Computed values

We ran r2SCAN+rVV10 on SnBiSe3 (No. 148) (remark: doubtful: it includes the strain energy of another functional's geometry) and found that its formation energy from the elements is -0.37 eV atom⁻¹.